According to PET-OMat-S (machine-learned potential), HfZrNb4N6 in C2/m (remark: without LO-TO splitting) has a highest Γ-point phonon frequency of 609 cm^-1.
According to DFT (PBEsol), AgCu7O4 in P2/m (remark: doubtful: the k-points may have missed a band edge, or a crossing of bands) has a conduction-band effective mass of 1.10 m0.
In the lab, SiO2 (amorphous) shows an electron mass of 0.5 m_e (film, tunnelling effective mass, thermally grown thin oxide, Fowler-Nordheim tunnelling). At the DFT (r2SCAN) level, SiO2 in Fddd shows a conduction-band effective mass of 0.52 m0.
According to DFT (PBEsol), Sr3Ca3Au2ZnHg in Amm2 (+2.4% biaxial strain in the (001) plane, other dimensions held) (remark: doubtful) has a DOS near EF (about ±0.2 eV) of 0.597 states/eV per atom.
At the optB88-vdW level, L12 TaCo3 (+1.5% equibiaxial strain in (110)) shows a DOS near EF (about ±0.2 eV) of 1.074 states/eV per atom, a ⟨vF⟩ of 2.422 10⁵ m/s, an energy relative to the unstrained structure of 7.387 meV atom⁻¹ and a mean in-plane normal stress in the tension-positive convention of 7.026 GPa.
At the DFT (r2SCAN) level, beta-dimolybdenum nitride (-2% equibiaxial strain in (001)) shows a DOS near EF (about ±0.2 eV) of 0.657 states/eV per atom, an energy relative to the unstrained structure of 15.90 meV atom⁻¹ and a mean in-plane normal stress in the tension-positive convention of -11.09 GPa.
At the DFT (PBE) level, KBiHf2O6 in Fm-3m shows a mean atomic volume of 14.2 Å³ per atom.
According to DFT (PBE), CaAgCoAs2 in I-4m2 (-1.5% equibiaxial strain in (001)) has a mean atomic volume of 19.1 Å³ per atom.
According to WC, NaMo2O4 in I4_1/amd has a net magnetization of 0.00 μB/atom.
At the DFT (r2SCAN) level, Mn7CoCr4O16 in C222 shows a net magnetization of 0.07 μB/atom.
At the DFT (PBEsol) level, CaPCl in I4mm shows a formation enthalpy of -0.85 eV atom⁻¹.
Measurements on unstrained HfO2 (tetragonal, P42/nmc) find a density of 10 g/cm³. According to DFT (PBEsol), rutile hafnium(IV) oxide in P4_2/mnm (uniaxial strain ∥ [110]: +1%) has a cell parameter a of 4.836 Å, a lattice parameter c of 3.188 Å, a D_calc of 9.376 g/cc, a mean nearest-neighbour distance of 2.078 Å, a shortest bond length from Hf to its first coordination sphere of 2.074 Å and a distance from hafnium to the furthest atom in its first coordination sphere of 2.094 Å.